Computed values

| Compound | Space group | Theory | Result |
|---|---|---|---|
| SrMgPdGe2 | I-4m2 | DFT-r2SCAN | average Bader charge of Sr 1.37 e; average Bader charge of Mg 1.56 e; average Bader charge of Pd -0.84 e; average Bader charge of Ge -1.04 e |
| Ta3FeN | Cmcm | DFT-r2SCAN | average Bader charge of Ta 1.05 e; average Bader charge of Fe -1.29 e; average Bader charge of N -1.86 e |
| KEuS2 | R-3m | r2SCAN+rVV10 | average Bader charge of K 0.80 e; average Bader charge of Eu 1.77 e; average Bader charge of S -1.29 e |
| Co<sub>2</sub>HgKCl<sub>8</sub> | #2 | r2SCAN+U+rVV10 | average Bader charge of K 0.90 e; average Bader charge of Hg 0.99 e; average Bader charge of Co 1.28 e; average Bader charge of Cl -0.56 e |
| CoK<sub>3</sub>Br<sub>5</sub> | #140 | r2SCAN+U+rVV10 | average Bader charge of K 0.86 e; average Bader charge of Co 1.07 e; average Bader charge of Br -0.73 e |
| HgAgRb<sub>2</sub>Br<sub>5</sub> | #36 | r2SCAN+rVV10 | average Bader charge of Rb 0.84 e; average Bader charge of Ag 0.49 e; average Bader charge of Hg 0.72 e; average Bader charge of Br -0.58 e |
| SrPuO2Br | P21/m | r2SCAN+U | average Bader charge of Sr 1.59 e; average Bader charge of Pu 2.00 e; average Bader charge of O -1.38 e; average Bader charge of Br -0.82 e |
| PaPdCu4 | F-43m | DFT-r2SCAN | average Bader charge of Pa 1.62 e; average Bader charge of Pd -0.67 e; average Bader charge of Cu -0.24 e |
| IrRuLa<sub>6</sub> | #148 | DFT-r2SCAN | average Bader charge of La 0.74 e; average Bader charge of Ru -2.14 e; average Bader charge of Ir -2.29 e |
| Mn<sub>3</sub>Fe<sub>2</sub>SnP<sub>6</sub>O<sub>24</sub> | #1 | r2SCAN+U | average Bader charge of Mn 2.04 e; average Bader charge of Fe 1.58 e; average Bader charge of Sn 2.75 e; average Bader charge of P 3.90 e; average Bader charge of O -1.48 e |
| HfTmF<sub>7</sub> | #4 | DFT-r2SCAN | average Bader charge of Tm 2.42 e; average Bader charge of Hf 2.94 e; average Bader charge of F -0.77 e |
| Pt<sub>6</sub>PdMg | #123 | DFT-r2SCAN | average Bader charge of Mg 1.66 e; average Bader charge of Pd 0.18 e; average Bader charge of Pt -0.31 e |
| CaSbF<sub>6</sub> | #148 | DFT-r2SCAN | average Bader charge of Ca 1.72 e; average Bader charge of Sb 2.83 e; average Bader charge of F -0.76 e |
| Al<sub>3</sub>Au<sub>4</sub>AgSr<sub>2</sub> | #115 | DFT-r2SCAN | average Bader charge of Sr 1.44 e; average Bader charge of Ag -0.18 e; average Bader charge of Au -1.78 e; average Bader charge of Al 1.48 e |
| AuCuRhMg | #47 | DFT-r2SCAN | average Bader charge of Mg 1.62 e; average Bader charge of Rh -0.73 e; average Bader charge of Cu 0.04 e; average Bader charge of Au -0.93 e |
| ZrTiPd14 | P4/mmm | DFT-r2SCAN | average Bader charge of Zr 1.83 e; average Bader charge of Ti 1.62 e; average Bader charge of Pd -0.25 e |
| MnFeB<sub>2</sub>O<sub>6</sub> | #2 | r2SCAN+U | average Bader charge of Mn 1.92 e; average Bader charge of Fe 2.00 e; average Bader charge of B 2.42 e; average Bader charge of O -1.46 e |
| MnAu2Zn8 | Immm | DFT-r2SCAN | average Bader charge of Mn 0.48 e; average Bader charge of Au -0.99 e; average Bader charge of Zn 0.19 e |
| RhNa<sub>2</sub>K<sub>3</sub>F<sub>9</sub> | #12 | DFT-r2SCAN | average Bader charge of K 0.90 e; average Bader charge of Na 0.90 e; average Bader charge of Rh 2.01 e; average Bader charge of F -0.72 e |
| RhMg<sub>2</sub>Te | #63 | DFT-r2SCAN | average Bader charge of Mg 1.53 e; average Bader charge of Rh -1.93 e; average Bader charge of Te -1.13 e |
| La2IrCu3Ga4 | P-4m2 | DFT-r2SCAN | average Bader charge of La 1.55 e; average Bader charge of Ir -1.27 e; average Bader charge of Cu -0.49 e; average Bader charge of Ga -0.09 e |
| Cs3Y3PuS8 | R-3m | r2SCAN+rVV10 | average Bader charge of Cs 0.81 e; average Bader charge of Y 2.04 e; average Bader charge of Pu 1.98 e; average Bader charge of S -1.31 e |
| Sc<sub>2</sub>RaSi<sub>3</sub>O<sub>10</sub> | #11 | DFT-r2SCAN | average Bader charge of Ra 1.70 e; average Bader charge of Sc 2.17 e; average Bader charge of Si 3.32 e; average Bader charge of O -1.60 e |
| Ba3ZnRuIrO9 | P-3m1 | DFT-r2SCAN | average Bader charge of Ba 1.62 e; average Bader charge of Zn 1.44 e; average Bader charge of Ru 2.00 e; average Bader charge of Ir 1.91 e; average Bader charge of O -1.13 e |
| Ga<sub>2</sub>PtIrCa | #129 | DFT-r2SCAN | average Bader charge of Ca 1.46 e; average Bader charge of Ir -1.04 e; average Bader charge of Pt -1.47 e; average Bader charge of Ga 0.52 e |
| NaO<sub>4</sub> | #127 | DFT-r2SCAN | average Bader charge of Na 0.90 e; average Bader charge of O -0.22 e |
| RuCoBiSrO<sub>6</sub> | #7 | r2SCAN+U | average Bader charge of Sr 1.64 e; average Bader charge of Bi 1.97 e; average Bader charge of Co 1.45 e; average Bader charge of Ru 2.06 e; average Bader charge of O -1.18 e |
| Ti<sub>2</sub>CeO<sub>6</sub> | #15 | DFT-r2SCAN | average Bader charge of Ce 2.49 e; average Bader charge of Ti 2.32 e; average Bader charge of O -1.19 e |
| Li2ZnN2H2 | Pbcn | DFT-r2SCAN | average Bader charge of Li 0.87 e; average Bader charge of Zn 1.00 e; average Bader charge of N -1.66 e; average Bader charge of H 0.29 e |
| Al<sub>10</sub>Fe<sub>2</sub>La | #63 | DFT-r2SCAN | average Bader charge of La 1.22 e; average Bader charge of Fe -2.73 e; average Bader charge of Al 0.42 e |
| Ac2MgIrO6 | P21/c | DFT-r2SCAN | average Bader charge of Mg 1.76 e; average Bader charge of Ac 2.27 e; average Bader charge of Ir 1.69 e; average Bader charge of O -1.33 e |
| Eu2Au2Sn5 | P21/m | DFT-r2SCAN | average Bader charge of Eu 1.33 e; average Bader charge of Au -1.14 e; average Bader charge of Sn -0.07 e |